Calculations on Al1 C1 Na3 Se1 (Ima2) (-2% biaxial strain in the (001) plane) with DFT-PBEsol yield an energy relative to the unstrained cell of 3.524 meV/atom and a mean in-plane stress, positive in tension of -1.351 GPa. With PET-MAD-S 1.6 (machine-learned potential), we obtain for C1 Ge9 (Cm) (+3% biaxial strain in the (010) plane) an energy relative to the unstrained cell of 17.99 meV/atom and a mean in-plane stress, positive in tension of 4.513 GPa. With Stillinger-Weber (force field), we obtain for Cd2HgSTe2 (Imm2) (-1.6% uniaxial strain along [001]) an energy relative to the unstrained cell of 1.086 meV/atom and a uniaxial stress, positive in tension of -0.698 GPa. With DFT-PBEsol, we obtain for InAlSb2 (Pmn21) (+0.75% biaxial strain in the (100) plane) an energy relative to the unstrained cell of 1.023 meV/atom and a mean in-plane stress, positive in tension of 0.692 GPa. Calculations on HfSn3Se8 (P-3m1) (-3.6% biaxial strain in the (0001) plane) with PBE+D3(BJ) yield an energy relative to the unstrained cell of 25.53 meV/atom and a mean in-plane stress, positive in tension of -4.734 GPa. Calculations on Bi6 Se1 Te5 (P3m1) (-1% biaxial strain in the (0001) plane) with PET-OMAD-S+D3(BJ) (machine-learned potential) yield an energy relative to the unstrained cell of 0.816 meV/atom and a mean in-plane stress, positive in tension of -0.427 GPa. With bond-order (force field), we obtain for zinc telluride (F-43m) (-3% biaxial strain in the (110) plane) an energy relative to the unstrained cell of 13.91 meV/atom and a mean in-plane stress, positive in tension of -2.625 GPa. Calculations on Al1 Ga1 O6 Sc2 (R3) (+1.2% biaxial strain in the (0001) plane) with DFT-PBE yield an energy relative to the unstrained cell of 3.629 meV/atom and a mean in-plane stress, positive in tension of 4.804 GPa.